{"compound": "gas-phase reaction Al(CH3CH(CH2)CH3)2(EtCp) → AlH(CH3CH(CH2)CH3)(EtCp) + CH3C(CH2)CH3", "method": "RPBE//PBE0-D3(BJ)", "remark": "the same calculation in ωB97M-V missed its lab check", "heat of reaction, ΔH, at 298 K [kJ mol⁻¹]": 46.9}